DFT results

compound & space group & system & functional & result \\
\hline
monoclinic Sc$_{2}$GeSiO$_{7}$ & Cm, monoclinic & -1.5% biaxial strain parallel to (001) & DFT-PBEsol & longest distance from Ge to its first shell of neighbours 1.759 Å; strain normal to the (001) plane 1.551 % \\
monoclinic SrZrCo$_{4}$Ge$_{4}$ & C2/m, monoclinic & +1.5% biaxial strain parallel to (010) & DFT-PBEsol & longest distance from Ge to its first shell of neighbours 2.619 Å; strain normal to the (010) plane -1.359 % \\
monoclinic GeSi$_{3}$O$_{8}$ & P2/m, monoclinic & +3% biaxial strain parallel to (001) & DFT-PBEsol & longest distance from Ge to its first shell of neighbours 1.936 Å; strain normal to the (001) plane -2.673 % \\
monoclinic SiGe & Cm, monoclinic & under 0.5 GPa & DFT-PBEsol & longest distance from Ge to its first shell of neighbours 2.454 Å; change in volume -0.595 % \\
orthorhombic PtNiGe$_{2}$ & Pmc2$_{1}$, orthorhombic & uniaxial strain ε = -1.2% along [010] & DFT-PBEsol & longest distance from Ge to its first shell of neighbours 2.912 Å; mean transverse strain 0.401 % \\
α-GeSe & - & -2% biaxial strain parallel to (100) & rev-vdW-DF2 & longest distance from Ge to its first shell of neighbours 2.594 Å; strain normal to the (100) plane 0.590 % \\
PtCoGeSi & Pmc21 & -1.5% uniaxial strain along [100] & DFT-PBE & longest distance from Ge to its first shell of neighbours 2.845 Å; mean transverse strain 0.564 % \\
monoclinic Ti$_{4}$Si$_{3}$Ge & P2/m, monoclinic & uniaxial strain ε = +1.6% along [001] & DFT-PBEsol & longest distance from Ge to its first shell of neighbours 2.979 Å; mean transverse strain -0.571 % \\
monoclinic Sn$_{2}$SiGe$_{3}$ & Cm, monoclinic & uniaxial strain ε = +1.5% along [010] & DFT (r2SCAN) & longest distance from Ge to its first shell of neighbours 2.693 Å; mean transverse strain -0.294 % \\
orthorhombic GeF$_{2}$ & Pnma, orthorhombic & - & PBE+D3(BJ) & longest distance from Ge to its first shell of neighbours 1.992 Å \\
GeBiSbTe4 & C2/m & +1% biaxial strain in the (010) plane & DFT (r2SCAN) & longest distance from Ge to its first shell of neighbours 2.997 Å; strain normal to the (010) plane -0.866 % \\
orthorhombic SiGe$_{7}$ & Pmm2, orthorhombic & - & DFT-PBE & longest distance from Ge to its first shell of neighbours 2.502 Å \\